First-principles data

r2SCAN-D4//ωB97X-D3(BJ) gives the gas-phase dissociative electron attachment e⁻ + HOCl → ClO + H⁻ (remark: not checked against measurements) an Eth (thermochemical, 0 K) of 3.08 eV.
PBE0-D3(BJ)//ωB97X-D3(BJ) gives the gas-phase dissociative ionization e⁻ + RuCp(SiH3)(CO)2 → Ru(SiH3)(CO)2⁺ (rearranged) + Cp + 2 e⁻ (remark: not checked against measurements) an Eth (thermochemical, 0 K) of 11.69 eV.
B2GP-PLYP-D3(BJ)//ωB97X-D3(BJ) predicts that ClO(g) + e⁻ → O(g) + Cl⁻(g) (remark: not checked against measurements) has an Eth (thermochemical, 0 K) of -0.99 eV.
B2GP-PLYP-D3(BJ)//ωB97X-D3(BJ) gives the gas-phase ion-pair formation e⁻ + WCl5(NEtMe) → WCl4(NEtMe)⁺ + Cl⁻ + e⁻ (remark: not checked against measurements) an Eth (thermochemical, 0 K) of 6.44 eV.
r2SCAN-D4//ωB97X-D3(BJ) gives the gas-phase ion-pair formation e⁻ + SnMe3(NCO) → SnMe3⁺ + NCO⁻ + e⁻ (remark: not checked against measurements) an Eth (thermochemical, 0 K) of 7.07 eV.
PBE0-D3(BJ)//ωB97X-D3(BJ) gives the process AlBrI(g) + e⁻ → AlI(g) + Br⁺(g) + 2e⁻ (remark: not checked against measurements) an Eth (thermochemical, 0 K) of 14.31 eV.
r2SCAN-D4//ωB97X-D3(BJ) predicts that the gas-phase dissociative electron attachment e⁻ + AlMe(SMe) → AlMe + SMe⁻ (remark: not checked against measurements) has an Eth (thermochemical, 0 K) of 0.87 eV.
PBE0-D3(BJ)//ωB97X-D3(BJ) predicts that the gas-phase dissociative ionization e⁻ + FeI(CO)3 → FeI(CO)2⁺ + CO + 2 e⁻ (remark: not checked against measurements; a ground state's spin is unsure) has an Eth (thermochemical, 0 K) of 8.73 eV.
r2SCAN-D4//ωB97X-D3(BJ) gives the gas-phase dissociative electron attachment e⁻ + RuH2(PF3)3 → RuH(PF3)3⁻ + H (remark: not checked against measurements) an Eth (thermochemical, 0 K) of 0.15 eV.
PBE0-D3(BJ)//ωB97X-D3(BJ) gives the gas-phase dissociative electron attachment e⁻ + V(OMe)4 → V(OMe)3 + OCH3⁻ (remark: not checked against measurements) an Eth (thermochemical, 0 K) of 1.98 eV.
CCSD(T)//ωB97X-D3(BJ) gives dissociative ionization of gas-phase IrO2H by electron impact to give Ir(O)H⁺ + O + 2e⁻ (remark: not checked against measurements; a large triples correction) an Eth (thermochemical, 0 K) of 15.50 eV.
ωB97M-V//ωB97X-D3(BJ) gives the gas-phase DEA channel SnCl2(py) + e⁻ → Cl⁻ + SnCl(py) (py: pyridine) (remark: not checked against measurements) an Eth (thermochemical, 0 K) of 0.54 eV.
CCSD(T)//ωB97X-D3(BJ) predicts that the gas-phase EI fragmentation Ir(PH3) + e⁻ → [PH3]⁺ + Ir + 2e⁻ (remark: not checked against measurements; includes a large, rough spin-orbit shift) has an Eth (thermochemical, 0 K) of 11.99 eV.
r2SCAN-D4//ωB97X-D3(BJ) gives the gas-phase ion-pair formation e⁻ + GeMe(OMe)2 → GeMe(OMe)⁺ + OCH3⁻ + e⁻ (remark: not checked against measurements) an Eth (thermochemical, 0 K) of 8.82 eV.
ωB97M-V//ωB97X-D3(BJ) predicts that the gas-phase ion-pair process e + C2H4 → CH2⁺ + CH2⁻ + e (parent molecule: ethylene) (remark: not checked against measurements) has an Eth (thermochemical, 0 K) of 17.08 eV.
PBE0-D3(BJ)//ωB97X-D3(BJ) predicts that the gas-phase ion-pair formation e⁻ + PMe2(NCO) → PMe(NCO)⁺ + CH3⁻ + e⁻ (remark: not checked against measurements) has an Eth (thermochemical, 0 K) of 10.95 eV.
B2GP-PLYP-D3(BJ)//ωB97X-D3(BJ) gives the electron-induced heterolytic cleavage VS2 → VS⁺ + S⁻ in the gas phase (remark: not checked against measurements; spin-contaminated) an Eth (thermochemical, 0 K) of 9.76 eV.
B2GP-PLYP-D3(BJ)//ωB97X-D3(BJ) predicts that the process SiFClBrI(g) + e⁻ → SiFBrI(g) + Cl⁺(g) + 2e⁻ (remark: not checked against measurements) has an Eth (thermochemical, 0 K) of 17.41 eV.
ωB97M-V//ωB97X-D3(BJ) gives the process CF3CH2CF3(g) + e⁻ → CF3CHCF3(g) + H⁺(g) + 2e⁻ (parent molecule: 1,1,1,3,3,3-hexafluoropropane) an Eth (thermochemical, 0 K) of 17.93 eV.
PBE0-D3(BJ)//ωB97X-D3(BJ) gives the gas-phase dissociative electron attachment e⁻ + WPhCl5 → WPhCl4 + Cl⁻ (remark: not checked against measurements) an Eth (thermochemical, 0 K) of -1.66 eV.
CCSD(T)//ωB97X-D3(BJ) gives the reaction AlH2(OH)(g) + e⁻ → AlH2⁻(g) + OH(g) (remark: not checked against measurements) an Eth (thermochemical, 0 K) of 4.47 eV.
B2GP-PLYP-D3(BJ)//ωB97X-D3(BJ) gives the electron-induced heterolytic cleavage CHF2CHF2 → CHF2CF2⁺ + H⁻ in the gas phase (parent molecule: 1,1,2,2-tetrafluoroethane) (remark: not checked against measurements) an Eth (thermochemical, 0 K) of 12.72 eV.
r2SCAN-D4//ωB97X-D3(BJ) predicts that the reaction FeCl2(CO)2(g) + e⁻ → FeCl2(CO)⁻(g) + CO(g) (remark: not checked against measurements) has an Eth (thermochemical, 0 K) of -2.01 eV.
PBE0-D3(BJ)//ωB97X-D3(BJ) gives the gas-phase dissociative ionization e⁻ + ZnMe2(SMe2) → ZnMe(SMe2) + CH3⁺ + 2 e⁻ (remark: not checked against measurements) an Eth (thermochemical, 0 K) of 13.04 eV.